First-principles data

| Compound | Case | Theory | Remark | Result |
|---|---|---|---|---|
| interstitially dissolved F in the subsurface region of TiSi(210) terminated by Si and Ti | axes b < c < a, the most weakly bound atom of an adsorbed layer of 10.3 F atoms/nm² (10 per cell), with the others left on the surface, most stable site up to 2.15 Å deep | rev-vdW-DF2 | metastable, as a structure with a displaced host atom lies over 1 eV lower | height of F relative to the top atomic plane of the clean surface -1.64 Å; closest fluorine–titanium contact distance 2.09 Å; closest fluorine–silicon contact distance 2.38 Å; d(F–F) to the nearest other atom of the adlayer 3.77 Å; AIM atomic charge q_F -0.88 e |
| interstitial F atom beneath the Mo(100) surface | weakest-bound F at 10.1 atoms/nm² (8/cell), most stable subsurface site at depth ≤ 2.15 Å, others still adsorbed | rev-vdW-DF2 | - | height of F relative to the top atomic plane of the clean surface -0.86 Å; closest fluorine–molybdenum contact distance 2.09 Å; distance between F and its nearest F neighbour 2.36 Å; d(F–F) to the nearest other atom of the adlayer 2.36 Å; AIM atomic charge q_F -0.79 e |